Task: estimate the r2SCAN result for PuFeAl (space group C2/m).
Answer: volume 18.4 Å³/atom

Q: What does r2SCAN give for ZnAl (space group P4/nmm)?
A: The volume is 15.2 Å³/atom.

Task: estimate the r²SCAN+rVV10 result for C12H12N2 (space group P-1).
Answer: volume 9.0 Å³/atom

Q: What does r2SCAN give for LaSc2Ga3 (space group P4/mmm)?
A: The volume is 21.1 Å³/atom.

Q: What does r²SCAN+rVV10 give for Rb2PaI4Cl2 (space group C2/m)?
A: The volume is 39.6 Å³/atom.

Task: estimate the r2SCAN result for Ca2AgPuO6 (space group C2/m).
Answer: volume 14.5 Å³/atom

Q: What does r2SCAN give for Sc4N2S3 (space group C2/m)?
A: The volume is 17.4 Å³/atom.

Task: estimate the r2SCAN result for Cu2Au2Bi (space group P4/mbm).
Answer: volume 17.4 Å³/atom